Calculated properties

[GGA-PBEsol] alpha-MnSO4, (001) biaxial strain, ε = -2.4%: lowest optical phonon at the zone centre (negative if imaginary) = 55.22 cm⁻¹